Calculated properties

Crystal	System	Method	Remark	Shortest Si-N distance from the solute [Å]	Shortest Si-Cu distance from the solute [Å]	Smallest Si-Si spacing around the solute, measured from the solute atom [Å]	net atomic charge of the Si solute (Bader) [e]	Atomic volume of the Si solute (Voronoi) [Å^3]
Si segregant at the coincidence interface between Cu(111) and β-Si₃N₄(0001)	most stable solute position, Γ = 1/0.50 atoms/nm², 9:1 interface supercell, twisted by 0°, Si₃N₄ lattice strained -0.3% and -0.3%	DFT-r2SCAN	an idealized interface, with no sites tried inside the Si3N4	1.84	2.39	2.49	0.74	11.7